Relaxed structures from a DFT study of the aqueous cleavage of the Sn-O bond of Sn(CH3)(OH)2-OSn(OH)2CH3 (a cluster model of a tin-oxo resist) by acetic acid; 3 further explicit waters

They can include metastable forms and fragments. Learned potentials proposed many of the starting structures.

An intermediate (4 C, 20 H, 10 O and 2 Sn atoms, singlet), relaxed in B3LYP-D4 in a continuum of water:
36
pbc="F F F"
C 0.153 3.176 -2.234
Sn -0.406 1.355 -1.293
O -0.073 -0.429 -2.149
O -1.629 1.307 0.301
O 1.219 1.028 0.032
Sn 2.182 -0.751 0.894
C 3.899 0.383 1.478
O 2.524 -2.618 1.704
O 2.219 -1.378 -1.05
O 0.844 -0.174 2.839
C -0.112 -0.81 2.323
C -1.433 -0.974 3.007
O 0.081 -1.36 1.179
O -1.687 -2.181 -0.858
O -3.852 -0.682 -1.484
O -2.382 1.269 -2.491
H 0.238 2.988 -3.313
H 1.116 3.5 -1.819
H -0.63 3.919 -2.033
H 0.79 -0.807 -1.829
H -2.552 1.473 0.054
H 3.56 1.304 1.97
H 4.501 -0.224 2.168
H 4.475 0.623 0.574
H 3.454 -2.693 1.968
H -2.986 0.534 -2.157
H 2.324 -2.341 -1.094
H -2.244 -1.048 2.272
H -1.612 -0.149 3.708
H -1.399 -1.918 3.578
H -1.269 -2.027 0.013
H -1.123 -1.611 -1.444
H -3.128 -1.272 -1.14
H -4.326 -0.37 -0.699
H 1.521 1.842 0.467
H -2.261 1.114 -3.443

An intermediate (4 C, 20 H, 10 O and 2 Sn atoms, singlet), relaxed in B3LYP-D4 in a continuum of water:
36
pbc="F F F"
C -1.587 0.027 -3.267
Sn -0.583 1.438 -2.032
O -1.44 2.354 -0.426
O 1.459 1.604 -1.966
O -0.152 -0.123 -0.533
Sn 0.831 -0.332 1.273
C 1.643 -0.177 3.24
O 2.177 1.289 0.474
O 1.973 -1.761 0.33
O -0.733 -1.714 1.858
C -1.675 -2.273 1.169
C -2.538 -3.245 1.933
O -1.88 -2.042 -0.04
O 2.718 -0.914 -2.183
O -0.643 1.361 1.814
O -0.756 3.125 -3.212
H -0.883 -0.784 -3.498
H -2.447 -0.367 -2.709
H -1.915 0.532 -4.184
H -0.335 3.899 -2.809
H 1.779 2.359 -2.484
H 0.845 -0.391 3.962
H 2.456 -0.91 3.335
H 2.028 0.842 3.38
H 2.124 2.12 0.974
H -0.971 1.841 0.981
H 2.708 -2.047 0.895
H -3.314 -3.677 1.29
H -1.906 -4.046 2.348
H -3.005 -2.724 2.784
H 2.309 -0.024 -2.204
H -1.613 3.295 -0.586
H -0.27 2.036 2.403
H 2.483 -1.253 -1.285
H -0.856 -0.831 -0.526
H 1.969 1.515 -0.497

The reactants' complex (4 C, 20 H, 10 O and 2 Sn atoms, singlet), relaxed in B3LYP-D4 in a continuum of water:
36
pbc="F F F"
C 0.857 0.476 3.515
Sn -0.564 0.438 1.937
O -2.455 -0.228 2.087
O -1.115 2.462 1.803
O -0.063 0.496 -0.011
Sn -1.373 0.663 -1.527
C -0.811 1.603 -3.351
O -3.181 0.381 -0.675
O -1.406 -1.348 -2.011
O 2.289 0 -0.732
C 2.901 -1.067 -0.279
C 4.3 -1.237 -0.803
O 2.386 -1.867 0.508
O -1.773 2.858 -0.652
O -1.747 -2.992 0.037
O -0.026 -1.828 1.723
H 1.818 0.141 3.104
H 0.516 -0.216 4.297
H 0.93 1.501 3.901
H -2.88 -0.069 1.217
H -1.756 2.715 2.485
H -1.708 2.069 -3.781
H -0.411 0.834 -4.023
H -0.054 2.364 -3.122
H -3.632 1.231 -0.55
H -0.651 -1.596 -2.567
H 1.312 0.132 -0.38
H 4.897 -0.349 -0.544
H 4.272 -1.304 -1.902
H 4.765 -2.138 -0.385
H -1.175 3.524 -1.026
H -1.549 2.804 0.343
H -1.48 -3.882 -0.239
H 0.851 -1.862 1.259
H -0.664 -2.298 1.115
H -1.617 -2.413 -0.771

The reactants' complex (4 C, 20 H, 10 O and 2 Sn atoms, singlet), relaxed in B3LYP-D4 in a continuum of water:
36
pbc="F F F"
C -1.45 1.002 -2.79
Sn -1.346 1.917 -0.87
O -2.481 1.318 0.717
O 0.183 3.124 -0.263
O -0.004 0.349 -0.112
Sn 1.032 -0.243 1.611
C 1.868 -0.343 3.576
O 1.565 1.995 1.584
O 2.669 -0.711 0.469
O 0.836 -1.487 -1.943
C 0.515 -2.681 -1.933
C 0.527 -3.53 -3.173
O 0.14 -3.315 -0.851
O 0.188 -2.144 1.356
O -0.975 0.367 2.564
O -2.582 3.54 -1.239
H -1.824 -0.022 -2.665
H -2.13 1.592 -3.419
H -0.44 0.983 -3.22
H -2.668 4.122 -0.468
H -0.091 4.052 -0.205
H 1.55 -1.286 4.041
H 2.963 -0.314 3.487
H 1.511 0.512 4.166
H 1.431 2.432 2.44
H -1.623 0.784 1.899
H 2.398 -0.976 -0.426
H 0.828 -2.94 -4.047
H 1.221 -4.373 -3.032
H -0.476 -3.955 -3.334
H -0.701 -2.197 1.739
H -3.176 1.964 0.921
H -0.878 0.996 3.296
H 0.164 -2.743 0.04
H 0.224 -0.309 -0.813
H 1.031 2.522 0.897
